| Formula | Space group | Functional | Remark | Formation energy [eV per atom] |
|---|---|---|---|---|
| Lu2HfN3 | P-3m1 | PBEsol | - | -1.96 |
| SrCu5 | F-43m | r2SCAN | - | 0.09 |
| HfIr3 | Pm-3m | RPA@PBEsol | doubtful: it includes the strain energy of another functional's geometry | -0.82 |
| WTi4C5 | P-6m2 | AM05 | doubtful: it includes the strain energy of another functional's geometry | -0.22 |
| La3RuZn2 | P4/mmm | SevenNet-l3i5 (machine-learned potential) | - | -0.30 |
| MoZrSnSe6 | R3 | HSE06 | doubtful: it includes the strain energy of another functional's geometry | -0.66 |
| CaLaFe2C2 | Imma | PET-OMat-S (machine-learned potential) | - | -0.18 |
| Ba2SbAsO7 | Imma | r²SCAN+D3(BJ) | doubtful: it includes the strain energy of another functional's geometry | -2.16 |
| YAl2Ga2 | I4/mmm | HSE06 | - | -0.30 |
| In3PSb2 | P3m1 | rev-vdW-DF2 | - | -0.06 |
| BaMgAgBi | F-43m | MACE-MPA-0 (machine-learned potential) | - | -0.30 |
| SrNb2Se6 | C2/m | LDA | doubtful: it includes the strain energy of another functional's geometry | -0.79 |